compound	symmetry	system	theory	remark	spectral width of the emission at T = 0 K (h⁺ capture, initial q = 0) [eV]
monoclinic HfO2	P2_1/c, monoclinic	Ti_Hf-Va_O complex, O site in a shell of 3 Hf, mean radius 2.08 Å, charge states +1 and 0 with net moments of 1 μB and 2 μB respectively	HISS	the host also self-traps holes; such values missed their lab check	0.52